Simulation summary

Task: estimate the r2SCAN result for an In atom (bonded to 6 O; 3.58 Å from the defect) at an O vacancy holding one H (charge +1; as H on metal; the missing O was bonded to 3 In and 1 Zn; nearest metals Zn at 2.0 Å, In at 2.2 Å, In at 2.5 Å, In at 2.5 Å and In at 3.6 Å) in amorphous 3:1:2 indium-gallium-zinc oxide (remark: such values missed their lab check, which had only other elements; a learned potential made the glass).
Answer: ¹¹⁵In NMR quadrupolar coupling parameter C_Q 184 MHz and electric-field-gradient (EFG) asymmetry η 0.44

Task: estimate the r2SCAN result for an In atom (bonded to 6 O at 2.08 to 2.37 Å) in amorphous In-Ga-Zn oxide (In:Ga:Zn = 2:3:1) (defect-free, quenched sample 2) (remark: such values missed their lab check, which had only other elements; a learned potential made the glass).
Answer: ¹¹⁵In NMR quadrupolar coupling parameter C_Q 197 MHz and electric-field-gradient (EFG) asymmetry η 0.78

Q: What does LAK on r2SCAN geometries give for an In atom (bonded to 6 O; 3.63 Å from the defect) at an O vacancy (charge 0; the missing O was bonded to 1 Ga and 2 Zn; nearest metals Ga at 1.6 Å, Zn at 1.7 Å, Zn at 1.7 Å, Zn at 3.0 Å and Zn at 3.2 Å) in amorphous 5:1:3 indium-gallium-zinc oxide (remark: such values missed their lab check, which had only other elements; a learned potential made the glass)?
A: The ¹¹⁵In NMR quadrupolar coupling parameter C_Q is 244 MHz.

Q: What does r2SCAN give for an In atom (bonded to 6 O; 3.81 Å from the defect) at an O vacancy (charge 0; the missing O was bonded to 4 In; nearest metals In at 1.5 Å, In at 2.1 Å, In at 2.2 Å, In at 2.6 Å and Zn at 3.7 Å) in amorphous 5:1:6 indium-gallium-zinc oxide (remark: such values missed their lab check, which had only other elements; a learned potential made the glass)?
A: The ¹¹⁵In NMR quadrupolar coupling parameter C_Q is 282 MHz and the electric-field-gradient (EFG) asymmetry η is 0.62.

Q: What does HSE06 on r2SCAN geometries give for an In atom (bonded to 6 O; 3.86 Å from the defect) at an O vacancy (charge 0; the missing O was bonded to 3 In and 1 Ga; nearest metals In at 1.8 Å, Ga at 1.9 Å, In at 2.6 Å, In at 3.4 Å and In at 3.6 Å) in amorphous In-Ga-Zn oxide (In:Ga:Zn = 2:1:1) (remark: such values missed their lab check, which had only other elements; a learned potential made the glass)?
A: The ¹¹⁵In NMR quadrupolar coupling parameter C_Q is -210 MHz.

Task: estimate the HSE06 on r2SCAN geometries result for an In atom (bonded to 5 O; 3.11 Å from the defect) at interstitial H (charge -1; as a hydroxyl; nearest metals Ga at 2.4 Å, In at 2.6 Å, In at 2.6 Å, Ga at 2.8 Å and In at 2.9 Å) in amorphous In-Ga-O with In:Ga = 2:1 (remark: such values missed their lab check, which had only other elements; a learned potential made the glass; metals trap two of the electrons, and in HSE06 such forms are almost never as stable as charge +1).
Answer: ¹¹⁵In NMR quadrupolar coupling parameter C_Q 116 MHz

Task: estimate the HSE06 on r2SCAN geometries result for an In atom (bonded to 5 O; 3.72 Å from the defect) at an O vacancy holding one H (charge +1; as H on metal; the missing O was bonded to 4 In; nearest metals In at 2.0 Å, In at 2.3 Å, In at 2.6 Å, In at 2.6 Å and In at 3.5 Å) in amorphous 4:1:1 indium-gallium-zinc oxide (remark: such values missed their lab check, which had only other elements; a learned potential made the glass).
Answer: ¹¹⁵In NMR quadrupolar coupling parameter C_Q -91 MHz

Q: What does LAK on r2SCAN geometries give for an In atom (bonded to 5 O at 2.05 to 2.19 Å) in amorphous In-Zn oxide (In:Zn = 1:2) (defect-free, quenched sample 2) (remark: such values missed their lab check, which had only other elements; a learned potential made the glass)?
A: The ¹¹⁵In NMR quadrupolar coupling parameter C_Q is -69 MHz.

Q: What does LAK on r2SCAN geometries give for an In atom (with a share of the trapped electrons; neighbours O at 2.05, 2.18 and 2.22 Å; nearest metal In at 2.95 Å; 3.88 Å from the defect) at interstitial H (charge -1; as a hydroxyl; nearest metals In at 2.6 Å, In at 2.6 Å, Zn at 2.7 Å, In at 2.7 Å and In at 2.9 Å) in amorphous In-Zn-O with In:Zn = 1:1 (remark: such values missed their lab check, which had only other elements; a learned potential made the glass; it may ionize in a larger cell; metals trap two of the electrons, and in HSE06 such forms are almost never as stable as charge +1)?
A: The ¹¹⁵In NMR quadrupolar coupling parameter C_Q is 252 MHz and the electric-field-gradient (EFG) asymmetry η is 0.55.

Task: estimate the r2SCAN result for an In atom (bonded to 5 O; 2.53 Å from the defect) at an O vacancy holding one H (charge -1; as H on metal; the missing O was bonded to 3 In and 1 Zn; nearest metals Zn at 1.8 Å, In at 1.8 Å, In at 2.2 Å, Zn at 2.9 Å and In at 3.2 Å) in amorphous In-Zn-O with In:Zn = 2:1 (remark: such values missed their lab check, which had only other elements; a learned potential made the glass; it may ionize in a larger cell; metals trap two of the electrons, and in HSE06 such forms are almost never as stable as charge +1; the sign means little, as η is near 1).
Answer: ¹¹⁵In NMR quadrupolar coupling parameter C_Q 69 MHz and electric-field-gradient (EFG) asymmetry η 0.94

Q: What does HSE06 on r2SCAN geometries give for an In atom (bonded to 5 O; 3.60 Å from the defect) at interstitial H (charge +1; as a hydroxyl; nearest metals Zn at 2.4 Å, Zn at 2.5 Å, Zn at 2.6 Å, In at 2.8 Å and In at 3.6 Å) in amorphous 4:2:3 indium-gallium-zinc oxide (remark: such values missed their lab check, which had only other elements; a learned potential made the glass; includes a lasting rearrangement of the glass)?
A: The ¹¹⁵In NMR quadrupolar coupling parameter C_Q is -302 MHz.

Task: estimate the LAK on r2SCAN geometries result for an In atom (bonded to 4 O; 3.84 Å from the defect) at an O vacancy (charge 0; the missing O was bonded to 3 In; nearest metals In at 1.7 Å, In at 2.0 Å, In at 2.6 Å, In at 3.8 Å and In at 3.8 Å) in non-crystalline In2O3 (remark: such values missed their lab check, which had only other elements; a learned potential made the glass; it may ionize in a larger cell).
Answer: ¹¹⁵In NMR quadrupolar coupling parameter C_Q -181 MHz

Q: What does HSE06 on r2SCAN geometries give for an In atom (bonded to 5 O at 2.03 to 2.42 Å) in InGaZnO4 (amorphous, quench rate = 270 K/ps) (defect-free, quenched sample 3) (remark: such values missed their lab check, which had only other elements; a learned potential made the glass)?
A: The ¹¹⁵In NMR quadrupolar coupling parameter C_Q is 247 MHz.

Q: What does LAK on r2SCAN geometries give for an In atom (bonded to 6 O at 2.09 to 2.32 Å) in amorphous 2:2:1 indium-gallium-zinc oxide (defect-free, quenched sample 5) (remark: such values missed their lab check, which had only other elements; a learned potential made the glass; the sign means little, as η is near 1)?
A: The ¹¹⁵In NMR quadrupolar coupling parameter C_Q is 136 MHz.

Task: estimate the r2SCAN result for an In atom (bonded to 6 O at 2.09 to 2.52 Å) in amorphous 2:1:2 indium-gallium-zinc oxide (defect-free, quenched sample 4) (remark: such values missed their lab check, which had only other elements; a learned potential made the glass).
Answer: ¹¹⁵In NMR quadrupolar coupling parameter C_Q 337 MHz and electric-field-gradient (EFG) asymmetry η 0.74

Task: estimate the LAK on r2SCAN geometries result for an In atom (neighbours O at 2.01, 2.04 and 2.07 Å; H at 1.77 Å; nearest metal Ga at 3.32 Å; 1.77 Å from the defect) at an O vacancy holding two H (charge +2; as one H on metal and a hydroxyl; the missing O was bonded to 3 In; nearest metals In at 1.8 Å, In at 2.3 Å, In at 2.3 Å, In at 3.2 Å and In at 3.6 Å) in amorphous 10:1:1 indium-gallium-zinc oxide (remark: such values missed their lab check, which had only other elements; a learned potential made the glass).
Answer: ¹¹⁵In NMR quadrupolar coupling parameter C_Q -62 MHz and electric-field-gradient (EFG) asymmetry η 0.74